Simulation summary

compound; space group; system; functional; remark; result
trigonal divanadium nitride; P-31m; Rh_V center, chemical-potential range limited by precipitation of the pure elements or by vacancies forming spontaneously, without other compounds as competing phases; DFT-r2SCAN; not checked against measurements; "solution energy of Rh under V-rich conditions, relative to bulk Rh 2.33 eV; solution energy of Rh under N-rich conditions, relative to bulk Rh 0.68 eV"
MoP; P-6m2; Pd on P's site; PBEsol on r2SCAN geometries; not checked against measurements; defect formation energy of dissolved Pd, chemical potentials fixed by bulk Pd and bulk P 3.25 eV
amorphous Ta3N5; -; one N2 molecule, at one cell's lowest site, centred 2.73 Å from the nearest atom of the undisturbed glass, closest contact N to Ta 2.56 Å; r2SCAN+rVV10; "not checked against measurements; a learned potential made the glass; for the intact gas, which may also react with the glass"; "ΔE_sol (free gas → dissolved state, negative if exothermic) -0.13 eV; solution-energy zero-point correction ΔE_ZPE 0.06 eV"
RuTi; Pm-3m; Ir on Ru's site, rich limits set by the pure elements or spontaneous vacancies, ignoring other compounds; optB86b-vdW on r2SCAN geometries; not checked against measurements; "solution energy of Ir under Ru-rich conditions, relative to bulk Ir -0.41 eV; solution energy of Ir under Ti-rich conditions, relative to bulk Ir -1.94 eV"
orthorhombic iridium monosilicide; Pnma; Pt_Si center; RPBE on r2SCAN geometries; not checked against measurements; defect formation energy of dissolved Pt, chemical potentials fixed by bulk Pt and bulk Si 2.78 eV
cubic titanium nitride; Fm-3m; Re_i center; optB86b-vdW on r2SCAN geometries; not checked against measurements; solution energy of Re relative to bulk Re 10.85 eV
tetragonal Ta4N3; I4/mmm; In_Ta center, vacancy-ordered rock-salt structure, lowest-energy inequivalent site; PBEsol on r2SCAN geometries; not checked against measurements; defect formation energy of dissolved In, chemical potentials fixed by bulk In and bulk Ta 3.70 eV
MoC; P-6m2; Mg on Mo's site, rich limits set by the pure elements or spontaneous vacancies, ignoring other compounds; RPBE on r2SCAN geometries; not checked against measurements; "solution energy of Mg under Mo-rich conditions, relative to bulk Mg 3.44 eV; solution energy of Mg under C-rich conditions, relative to bulk Mg 3.08 eV"
orthorhombic dimolybdenum carbide; Pbcn; one N atom captured by the Mo monovacancy, N coordinated to 5 Mo, host C in off-lattice positions, vacancy formation energy included, N referenced to N2 gas and removed Mo to elemental Mo; RPBE on rescaled r2SCAN geometries; not checked against measurements; "E_sol (no ZPE) 2.52 eV; ZPE-corrected solution energy (ZPE from r2SCAN) 2.55 eV"
Y2O3 in the amorphous state; -; one H2 molecule, min.-energy site, 1 cell, d(center–nearest atom) = 2.28 Å in pristine glass, min. contact d(H···O) = 2.05 Å; rev-vdW-DF2 on r2SCAN+rVV10 geometries; "not checked against measurements; a learned potential made the glass; for the intact gas, which may also react with the glass"; ΔE_sol (free gas → dissolved state, negative if exothermic) 0.14 eV
hexagonal tantalum disilicide; P6_222; Re_i center; PBEsol on r2SCAN geometries; not checked against measurements; solution energy of Re relative to bulk Re 4.39 eV
ZrN; Fm-3m; Cd on N's site; optB86b-vdW on r2SCAN geometries; not checked against measurements; heat of solution of cadmium (references: bulk Cd, N2) 9.54 eV
tetragonal molybdenum disilicide; I4/mmm; S_i center, most stable interstitial site, S with 3 Si + 3 Mo neighbours, Si host atoms relaxed away from ideal sites, relative to gas-phase S2; RPBE on rescaled r2SCAN geometries; not checked against measurements; "E_sol (no ZPE) 5.79 eV; ZPE-corrected solution energy (ZPE from r2SCAN) 5.84 eV"
NbAl3; I4/mmm; Pd on Nb's site, rich limits set by the pure elements or spontaneous vacancies, ignoring other compounds; optB86b-vdW on r2SCAN geometries; not checked against measurements; "solution energy of Pd under Nb-rich conditions, relative to bulk Pd 0.54 eV; solution energy of Pd under Al-rich conditions, relative to bulk Pd -1.14 eV"
hexagonal Ta5N6; P6_3/mcm; Zn_Ta center, lowest-energy inequivalent site; RPBE on r2SCAN geometries; not checked against measurements; defect formation energy of dissolved Zn, chemical potentials fixed by bulk Zn and bulk Ta 1.35 eV
cubic trinickel aluminide; Pm-3m; one Br atom captured by the Al monovacancy, Br coordinated by 12 Ni, vacancy formation energy included, Br from HBr releasing H2, removed Al referenced to elemental Al; PBEsol on rescaled r2SCAN geometries; "not checked against measurements; run without spin, though r2SCAN would give the crystal moments"; "E_sol (no ZPE) 4.26 eV; ZPE-corrected solution energy (ZPE from r2SCAN) 4.25 eV"